At the r2SCAN meta-GGA level, EuYbPCl (space group R3m, no. 160) (remark: the magnetic order is undecided) shows a maximum local magnetic moment of 6.81 μ_B, a magnetization of 0.81 T, an abs(P(EF)) of 85 % and an energy advantage of parallel spin alignment over the best alternative arrangement of 2 meV per magnetic atom.
At the r2SCAN+U+rVV10 level, Rb2FeCrBr6 (space group P2/m, no. 10) shows a maximum local magnetic moment of 3.63 μ_B, a magnetization of 0.00 T and an energy advantage of parallel spin alignment over the best alternative arrangement of -5.1 meV per magnetic atom.
At the r2SCAN meta-GGA level, Mn5As3 (space group P63/mcm, no. 193) shows a maximum local magnetic moment of 3.91 μ_B, a magnetization of 0.37 T, an abs(P(EF)) of 10 % and an energy advantage of parallel spin alignment over the best alternative arrangement of -118 meV per magnetic atom.
At the r2SCAN meta-GGA level, TlMn4AsS3 (space group Amm2, no. 38) shows a maximum local magnetic moment of 3.89 μ_B, a magnetization of 0.00 T and an energy advantage of parallel spin alignment over the best alternative arrangement of -488 meV per magnetic atom.
At the r2SCAN meta-GGA level, Mn2Co5As (space group P4/mmm) shows a maximum local magnetic moment of 3.47 μ_B, a magnetization of 1.90 T, an abs(P(EF)) of 2 % and an energy advantage of parallel spin alignment over the best alternative arrangement of 159 meV per magnetic atom.
According to r2SCAN meta-GGA, Au2MnAl (space group Fm-3m, no. 225) has a maximum local magnetic moment of 4.09 μ_B, a magnetization of 0.74 T and an abs(P(EF)) of 31 %. In the lab, Au2MnAl (Fm-3m) shows a saturation magnetisation of 0.406 T (low temperature, T to 0 K).
At the r2SCAN meta-GGA level, Co (space group P4132) shows a maximum local magnetic moment of 1.97 μ_B, a magnetization of 1.94 T, an abs(P(EF)) of 68 % and an energy advantage of parallel spin alignment over the best alternative arrangement of 269 meV per magnetic atom. In experiments on Co (hexagonal, P63/mmc), the saturation magnetisation is 1.759 T. In experiments on Co (phase not stated), the ordered moment is 1.71 μB (for Co, spin moment, 3d plus 4s, neutron diffraction).
At the r2SCAN+rVV10 level, TlReOCl5 (space group C2) shows a maximum local magnetic moment of 0.29 μ_B, a magnetization of 0.00 T and an energy advantage of parallel spin alignment over the best alternative arrangement of -11.9 meV per magnetic atom.